Compound  Space group  Theory  Remark  Magnetic moment per atom [μ_B/atom]
Au3Ba4Ra2Sb3  Amm2  r2SCAN+rVV10  -  0.00
Ir2Au2Te5  R-3m  r2SCAN+rVV10  -  0.00
Re2Ti2Ba5O13  Cmcm  HSE06  the magnetic order is undecided  0.00
RhNb2O7  P21/c  r2SCAN+rVV10  the magnetic order is undecided  0.09
Ga2Te  P-3m1  r2SCAN+rVV10  -  0.00
V2Ni3O6  C2/m  r2SCAN  -  0.00
BiScSnO5  Pna21  r2SCAN+rVV10  -  0.00
FeIrAl  C2/m  r2SCAN+rVV10  -  0.99
VRu2O4F2  P42/mnm  r2SCAN+U  -  0.11
PdGa2O5  R-3m  r2SCAN  -  0.00
WBa2PN5  P21  r2SCAN  -  0.00
CdZn2BAs4  I-42m  r2SCAN+rVV10  -  0.00
ScY3Si3  Pnma  r2SCAN  the magnetic order is undecided  0.13
Cu2Se3  Pnma  r2SCAN+rVV10  -  0.00
IrLaS3  Pnma  r2SCAN  -  0.00
SrLiP  F-43m  r2SCAN  -  0.00